Calculated properties

crystal  symmetry  system  theory  remark  result
Ge2ZrSiO6  P4/mmm  lattice fixed to that of Ge2ZrTiO6  DFT-PBEsol  doubtful  hole mass (harmonic mean over directions) 1.583 m_e
MgHgZn2Te4  P-4m2  -2.25% uniaxial strain along [100], other dimensions held  DFT-PBEsol  -  hole mass (harmonic mean over directions) 0.164 m_e
lutetium yttrium gallium oxide LuYGa2O6  Imm2  -  DFT-PBEsol  doubtful  hole mass (harmonic mean over directions) 1.178 m_e
ordered Cd0.2Zn0.8Se  I-4m2  biaxially strained by -1.2% in the (001) plane  DFT (LDA)  -  hole mass (harmonic mean over directions) 0.188 m_e; energy relative to the unstrained cell 1.635 meV/atom; mean in-plane stress, positive in tension -0.953 GPa